Calculated properties

Crystal & Symmetry & System & Functional & Calculated band gap [eV] \\
\hline
orthorhombic LiO$_5$Ta$_2$ & Pmmn & on the lattice of LiV2O5 & HSEsol & 0.0 \\